| Compound | Space group | System | Functional | Remark | Result |
|---|---|---|---|---|---|
| AlI3 adsorbed on Al-terminated θ-CuAl2(001) precovered with 2.2 dimethylaminopropoxide groups per square nanometre | - | 1.83 nm² cell, dmap: 1-dimethylamino-2-propoxide | RPBE//rev-vdW-DF2 | the same calculation in rev-vdW-DF2 missed its lab check on clean surfaces; the surface itself rearranges; an adsorbed state may be short-lived; the clean surface's cell may differ in width | change in adsorption energy from the clean surface (positive if weaker) 1.07 eV |
| amorphous In-Ga-O with In:Ga = 1:5 | - | O atom (bonded to 2 In and 1 Ga; 3.96 Å from the defect) at interstitial H (charge -1; as H on metal; nearest metals Ga at 1.5 Å, Ga at 2.7 Å, Ga at 2.8 Å, Ga at 2.9 Å and Ga at 3.1 Å) | r2SCAN | not checked against measurements; a learned potential made the glass; usually not the lowest form at this charge; without the cell's charged background, about 0.2 eV higher per unit of positive charge; with the core hole its sign may differ | initial-state O 1s binding-energy shift (relative to its element's mean in the defect-free film) -0.20 eV; initial-state O 1s binding-energy shift (relative to the same atom without the defect) 0.07 eV |
| non-crystalline In–Ga–Zn oxide with [In]:[Ga]:[Zn] = 3:2:1 | - | O atom (bonded to 1 In and 2 Ga; to 2 In and 2 Ga without the defect; 2.63 Å from the defect) at interstitial H (charge +1; as a hydroxyl; nearest metals Ga at 2.4 Å, Zn at 2.4 Å, Zn at 2.6 Å, In at 2.6 Å and In at 2.7 Å) | HSE06 on r2SCAN geometries | such values missed their lab check; a learned potential made the glass | quadrupole coupling C_Q of ¹⁷O 5.23 MHz |
| alpha-SnO | P4/nmm | interstitial Mg | DD-RSH-CAM | an unsure finite-size correction; a lower state may be missing; a less sure level; a charge may not be stable; the host's gap may be too wide; this method missed its lab check | transition level above valence band (+2/+1) 0.28 eV; transition level above valence band (+1/0) 0.42 eV |